Calculations on GaYF6 in #225 ((001) in-plane biaxial strain of +2%) with DFT-LDA yield a mean electronic relative permittivity of 2.063, a long-wavelength refractive index (mean over directions) of 1.436 and a birefringence (extraordinary less ordinary index) of -0.004. Calculations on Al4GaP2N3 in #5 with r2SCAN meta-GGA yield a mean electronic relative permittivity of 6.598 and a long-wavelength refractive index (mean over directions) of 2.569.